- adsorbate-free Ta(110), C atom (in C2H6N; bonded to 3 H and N; one of 2 alike) of the adsorbed product of the step Ti(NMe2)4 → Ti(NMe2)3* + NMe2*, coverage 0.81 × 10¹⁴ cm⁻²: r2SCAN ΔSCF on r2SCAN+rVV10 geometries (remark: not checked against measurements; the product may have lower forms) core-level C 1s binding-energy shift (relative to C bonded to 3 H and N in gaseous Ti(NMe2)4, a mean over 8 such atoms, after adding the adsorbate-free surface's work function) -0.45 eV, initial-state part of the C 1s shift (relative to C bonded to 3 H and N in gaseous Ti(NMe2)4, a mean over 8 such atoms, after adding the adsorbate-free surface's work function) 1.98 eV, final-state (screening) part of the C 1s shift (relative to C bonded to 3 H and N in gaseous Ti(NMe2)4, a mean over 8 such atoms, after adding the adsorbate-free surface's work function) -2.43 eV
- polar orthorhombic (Pca21) Hf0.5Zr0.5O2 with Ca on 3.12% of the cation sites and W on 3.12% of the cation sites, cell and ions relaxed to zero stress, single Hf15Zr15CaWO64 SQS cell: r2SCAN meta-GGA (remark: not checked against measurements) lattice parameter a 5.274 Å, lattice constant b 5.055 Å, c lattice parameter 5.086 Å
- interstitial O near the interface of SiO2 on the polar faces of 4H-SiC, 0.7 Å into the amorphous SiO2 from interface 1, the Si face, (0001), of 4H-SiC against SiO2, bonded to 1 C + 1 Si at charge +2, bonded to 1 Si at charge -2: r2SCAN meta-GGA (remark: one site in one model; the same calculation in HSE06 missed its lab check) effective correlation energy U for defect charge q = +1 -0.03 eV, effective correlation energy U for defect charge q = 0 3.03 eV, effective correlation energy U for defect charge q = -1 -0.30 eV
- breakdown of Mo(CH2CHCHCH2)(CH2CHCCH2)* into Mo(CH2CHCHCH2)* and CH2CHCCH2* on an Mo(110) surface carrying a preadsorbed O layer of 8.0 atoms per nm², slab area 1.12 × 10⁻¹⁴ cm² per cell: harmonic transition-state theory on RPBE//rev-vdW-DF2 (remark: the layer rearranges into a higher form than its reference, and a lower one may exist; DFT didn't follow the whole path) log10 of the forward rate constant in s⁻¹ at 200 °C 1.8, log10 of the forward rate constant in s⁻¹ at 300 °C 3.8, log10 of the forward rate constant in s⁻¹ at 400 °C 5.2, log10 of the reverse reaction rate per site in s⁻¹ at unit coverages and 300 °C 1.0